First-principles data

| formula | symmetry | system | experiment | method | remark | result |
|---|---|---|---|---|---|---|
| half-Heusler SnPtZr | - | - | - | r2SCAN | - | lowest q = 0 optical phonon frequency ν_opt (minus sign if imaginary) 165.7 cm-1 |
| InZn2Ti3 | Cmmm | - | - | PBEsol | - | near-Fermi-level density of states (DOS, window half-width ≈ 0.2 eV) 1.030 states/eV per atom; G_Hill 50.07 GPa; Young's modulus (Voigt–Reuss–Hill average) 131.3 GPa; maximum local spin moment 0.076 μ_B; isotropic Poisson ratio (VRH) 0.311; speed of sound (longitudinal, polycrystalline) 5.218 km/s |
| ZrHf2N | Immm | - | - | HSE06 | - | near-Fermi-level density of states (DOS, window half-width ≈ 0.2 eV) 0.395 states/eV per atom; Fermi-surface average of vF 4.240 10⁵ m/s |
| InFrO2 | I-42d | [100] axis strained by +2%, remaining dimensions unchanged | - | r2SCAN+D3(BJ)-ATM | - | mean high-frequency relative permittivity 3.717; long-wavelength index of refraction (isotropic average) 1.928 |
| RhO2 (rhodium dioxide) | R-3m | - | - | PBEsol | - | near-Fermi-level density of states (DOS, window half-width ≈ 0.4 eV) 0.791 states/eV per atom |
| Mn3PtAs | P-4m2 | - | - | rev-vdW-DF2 | - | near-Fermi-level density of states (DOS, window half-width ≈ 0.4 eV) 0.809 states/eV per atom; maximum local spin moment 3.196 μ_B |
| GaRh2V | P4/mmm | - | - | HSE06 | - | near-Fermi-level density of states (DOS, window half-width ≈ 0.2 eV) 0.480 states/eV per atom; Fermi-surface average of vF 6.026 10⁵ m/s |
| GaZn2CuTe4 | I-42m | at the lattice parameters of CuCd2GaTe4 | - | r2SCAN | - | average nearest-neighbor distance ⟨dNN⟩ 2.702 Å; ⟨dNN⟩ (Zn site, 4-fold coordination) 2.744 Å |
| AlNaS2 | I-4m2 | - | - | PET-MAD-S 1.6 (machine-learned potential) | without LO-TO splitting | top zone-centre optical mode 511 cm-1 |
| ZnNaRbF6 | P312 | - | - | PET-MAD-S 1.6 (machine-learned potential) | - | G_Hill 8.24 GPa; Young's modulus (Voigt–Reuss–Hill average) 22.03 GPa; elastic stiffness coefficient c11 37.25 GPa; elastic stiffness coefficient c12 23.36 GPa; elastic stiffness coefficient c13 15.02 GPa; elastic stiffness coefficient c33 27.66 GPa |
| rutile tin dioxide | P42/mnm | -3.6% (100) biaxial strain | unstrained SnO2 (P42/mnm): band gap 3.5 eV (approximate) | r2SCAN0 | - | calculated minimum vertical band gap 4.895 eV; ΔE vs. the undeformed cell 31.29 meV atom⁻¹; average of the two in-plane principal stresses (tension taken as positive) -11.84 GPa |
| Ag3Zr6TiHf2 | Cmmm | +3% (001) biaxial strain | - | MS-PBEl | - | near-Fermi-level density of states (DOS, window half-width ≈ 0.4 eV) 0.901 states/eV per atom |